compound & case & method & remark & shift of the onset of the O K-edge absorption (relative to the same atom without the defect) [eV] & shift of the centroid of the O K-edge absorption (relative to the same atom without the defect) [eV] \\
\hline
a-GaZnO (Ga:Zn = 2:1) & O atom (neighbours Ga at 1.83 Å (which has 4 O), Ga at 1.88 Å (5 O), Ga at 1.91 Å (4 O); 3.2 Å from the defect) at an O vacancy (charge 0; the missing O was bonded to 2 Ga and 1 Zn; nearest metals Ga at 1.5 Å, Ga at 1.6 Å, Zn at 3.3 Å, Ga at 3.3 Å and Ga at 3.5 Å) & r²SCAN with a full core hole & such values missed their lab check; a learned potential made the glass & -0.04 & 0.25 \\
a-InGaZnO$_4$ (cooling rate 3 K/ps) & O atom (neighbours Ga at 1.85 Å (which has 4 O), In at 2.06 Å (5 O), In at 2.26 Å (5 O); 3.21 Å from the defect) at an O vacancy (charge 0; the missing O was bonded to 3 In and 1 Zn; nearest metals Zn at 1.7 Å, In at 1.8 Å, In at 2.6 Å, In at 3.1 Å and In at 3.3 Å) & r²SCAN with a full core hole & such values missed their lab check; a learned potential made the glass & -0.70 & -0.06 \\
amorphous-phase Ga$_2$O$_3$ & O atom (of a hydroxyl; neighbours Ga at 1.85 Å (which has 4 O), Ga at 1.93 Å (5 O); H at 1.021 Å; 1.02 Å from the defect) at interstitial H (charge +1; as a hydroxyl; nearest metals Ga at 2.3 Å, Ga at 2.3 Å, Ga at 2.5 Å, Ga at 2.5 Å and Ga at 3.1 Å) & LAK with a full core hole on r²SCAN geometries & such values missed their lab check; a learned potential made the glass & 1.45 & 1.22 \\